Computed values

formula; space group; case; functional; remark; result
an O vacancy with added 2 H near the interface of amorphous Al2O3 on amorphous InGa3Zn2O8; -; 0.7 Å into the amorphous Al2O3 from interface 1; HSE06; "one site in one model; includes a wider rearrangement of the stack; an unsure charge correction; a lower structure may be missing; the passivant doesn't stay bonded at the defect; a nearby site is lower; a lower state of another sort isn't counted; not checked against measurements"; Eb relative to 2 free H atoms (positive if bound), EF at the CBM of a-InGa3Zn2O8 4.94 eV
interfacial Ge in the Ru(0001)/Ti-TiN(111) coincidence interface (Ti-terminated TiN); -; area per solute 1.01 nm², supercell with 16:13 surface cells, rotation angle 13.9°, in-plane strains in TiN of 0.3% and 0.3%; RPBE; "the same calculation in r2SCAN missed its lab check; an idealized interface, with no sites tried inside the TiN; the conductor would break within itself first"; Rice-Wang change in work of separation per solute atom, solute on the Ru fracture surface (negative if embrittling) -0.91 eV
bare (001) surface of the monoclinic polymorph of WO3; -; ordered monolayer of the phosphonic acid C6H6F9O3P (R-PO(OH)2 → RPO3H* + H*, R = 1H,1H,2H,2H-perfluorohexyl, H* on a surface anion); BEEF-vdW on rev-vdW-DF2 geometries; "not checked against measurements; a small difference, which magnifies errors; at one density or more, protons moved, so the layer isn't quite the equation's product"; differential reaction energy per molecule from 1.84 to 3.69 molecules/nm² (negative = favorable) -1.9 eV
initially bare GaN(10-10), after adsorbing 3.0 HBr per nm²; -; 0.99 nm² cell; r2SCAN+rVV10; -; change in vacuum level on surface modification, aligned to the potential in the slab interior 0.99 eV
clean Al(111); -; ordered monolayer of the thiol C11H24S (R-SH → RS* + ½ H2, R = undecyl), surface density 4.84 molecules per nm², 1 in each cell; rev-vdW-DF2; "this kind of calculation missed its lab check; such changes were mostly too negative; a thicker slab binds a little more weakly"; work function difference (coated minus uncoated) -0.92 eV
PtAl2 (platinum dialuminide); Fm-3m, cubic; unsupported 0.21-nm-thick nanosheet with (110) faces, made, 1-atomic-layer slab; RPBE on rescaled r2SCAN geometries; not checked against measurements; "energy ΔE above the bulk crystalline phase (T = 0 K) 1.263 eV per atom; excess energy normalized by the nominal surface area at 0 K 1.20 J m-2"
an O vacancy near the interface of amorphous SiO2 on β-Ga2O3(010); -; 5.3 Å into the β-Ga2O3 from interface 1, at a site bonded to 3 Ga; HISS; "one site in one model; shallow levels aren't counted"; "lowest-formation-energy charge state, EF at VBM of β-Ga2O3 2 e; thermodynamically stable charge state with Fermi level at the conduction band edge of β-Ga2O3 0.00 e"
monoclinic HfO2; P21/c; S on O's site next to interstitial O, in its lowest form at each charge; r²SCAN; not checked against measurements; "relaxation volume ΔV_rel of the -2 charge state, Fermi energy at the valence band edge 10.3 Å3; relaxation volume (charge state -2, electron reservoir at the CBM) 8.6 Å3; sensitivity of the defect formation energy to biaxial tensile strain in the (001) plane, charge state -2, electron chemical potential at the VBM -199 meV/%; dE^f/dε under [100] uniaxial tension, charge state -2, EF = EV -75 meV/%"